Crystal & Space group & System & Theory & Remark & Result \\
\hline
Mo$_4$S$_2$Se$_5$Te & Pm, no. 6 & neutral Te-on-Mo antisite (Te$_\text{Mo}$) (next to 1 S, 3 Se and 2 Te), vs. pure elements, 24 atoms/cell & LDA & - & formation energy 5.1 eV \\
MoCu$_2$O$_5$ & C2/m, no. 12 & neutral O vacancy (V$_\text{O}$) (1-fold site), 32-atom supercell & r²SCAN & - & M$_{tot}$ per cell 6 μB; largest local spin magnetic moment μ$_{spin}$ 0.623 μB \\
Ti2TeSe6 & - & Po substituting for Te in a sheet, 1 in 5 & r²SCAN+D3(BJ) & - & ionization potential 5.6 eV \\
Au$_3$Sb$_2$ & R$\bar{3}$m, no. 166 & - & OFR2 & - & DOS within ~0.4 eV of E$_F$ 0.447 states/eV per atom \\
Zr2CoNi & P21/m & (100) surface, 9.8 Å film & HSE06 & - & calculated energy gap 0.0 eV \\
AlRhFeHf & F$\bar{4}$3m, no. 216 & - & PBEsol & - & a-axis lattice constant 6.093 Å; D$_{calc}$ 10.69 g/cc; average nearest-neighbor distance 2.639 Å; shortest interatomic distance d$_{min}$ 2.639 Å \\
(110) chalcopyrite zinc tin nitride surface & - & film thickness 6.7 Å & r²SCAN+SOC & - & γ$_{surf}$ 1.7 J/m^2 \\
(110) IrTaHf$_2$ surface & P4/mmm, no. 123 & film thickness 9.2 Å & r²SCAN+rVV10 & - & E$_{vac}$ − E$_F$ 4.3 eV \\
AlWTaTi & F$\bar{4}$3m, no. 216 & Nb atom occupying a Ti lattice site (Nb$_\text{Ti}$), 1 out of 8 & r²SCAN+SOC & doubtful & DOS within ~0.4 eV of E$_F$ 0.657 states/eV per atom \\
Pt$_6$Rh$_2$Ru & C2/m, no. 12 & neutral Ru-on-Rh antisite (Ru$_\text{Rh}$), 36-atom supercell & r²SCAN & - & DOS within ~0.4 eV of E$_F$ 1.392 states/eV per atom \\
Ta2Pt4Ni3 & - & (001) film, about 8 Å thick (on the ordered crystal's own axes), with Pd for the outermost Ni & PBEsol+SOC & - & E$_{vac}$ − E$_F$ 4.7 eV \\
GaInO$_2$ & R$\bar{3}$m, no. 166 & - & HSE06 & doubtful: it includes the strain energy of another functional's geometry & E$_f$ -1.5 eV/atom \\